Calculated properties

| Crystal | Method | Length of the breaking Ru-C bond in the transition state [Å] | Absolute value of the transition-state imaginary frequency, frozen slab [cm-1] | q_ads(TS), net Bader charge [e] | ZPVE correction to the forward barrier height [eV] |
|---|---|---|---|---|---|
| Ru–ring bond cleavage in Ru(cyclo[CH₂CHCHCHCHCH])(C₆H₆)* on Ru(10-15) to give adsorbed Ru(C₆H₆) and adsorbed cyclo[CH₂CHCHCHCHCH] | rev-vdW-DF2 | 3.14 | 94 | -0.60 | 0.03 |